InN$_{2}$Sc (Pmc2$_{1}$, No. 26), neutral antisite In on the Sc sublattice (In$_{\mathrm{Sc}}$), pure-element reservoirs, 32-atom supercell / r2SCAN meta-GGA / formation energy: 3.65 eV
CsO$_{6}$Te$_{2}$ (Fd$\bar{3}$m, No. 227), neutral Te monovacancy (V$_{\mathrm{Te}}$), pure-element reservoirs, 36-atom supercell / MACE-MPA-0 (machine-learned potential) / formation energy: 7.94 eV
AlBeGaTe$_{4}$ (I$\bar{4}$, No. 82), neutral antisite Ga on the Al sublattice (Ga$_{\mathrm{Al}}$), pure-element reservoirs, 35-atom supercell / PET-OMat-S (machine-learned potential) / formation energy: 0.28 eV
VNi5 (Cmmm), neutral Ni vacancy (site 2 of 3), 36-atom cell, Ni-rich / DFT (PBEsol) / formation energy: 1.84 eV
CoCuSn$_{2}$ (P$\bar{6}$m2, No. 187), neutral Co monovacancy (V$_{\mathrm{Co}}$), pure-element reservoirs, 32-atom supercell / r²SCAN+rVV10 / formation energy: 0.16 eV
Ge7Si4C (Cm), neutral Ge vacancy (site 2 of 7), 36-atom cell, from the pure elements / PET-MAD-S 1.6 (machine-learned potential) / formation energy: 2.15 eV
Pd$_{6}$WZn (P4/mmm, No. 123), neutral antisite Pd on the W sublattice (Pd$_{\mathrm{W}}$), pure-element reservoirs, 32-atom supercell / MS1 (remark: doubtful: it includes the strain energy of another functional's geometry) / formation energy: 0.31 eV
AsIn$_{4}$P$_{3}$ (Pm, No. 6), neutral P monovacancy (V$_{\mathrm{P}}$) (site 1 of 6), pure-element reservoirs, 32-atom supercell / BEEF-vdW (remark: doubtful: it includes the strain energy of another functional's geometry) / formation energy: 1.96 eV